We ran a mean-field microkinetic model on optB88-vdW//rev-vdW-DF2 (worse than guessing on published processes) on thermal ALD of Ir on Ir(111) from IrH(CO)4, then O2 (doses: 10 Pa for 2 s then 100 Pa for 10 s, with 5 s purges) (remark: this model missed its lab check; the model has no sink for the precursor's carbon, so any that stays limits growth; unlimited, CVD-like growth from an endless supply of gas) and found that its net Ir GPC at 100 °C is 8.0 atoms/nm², its net Ir GPC at 200 °C is 3100 atoms/nm² and its net Ir GPC at 300 °C is 130000 atoms/nm².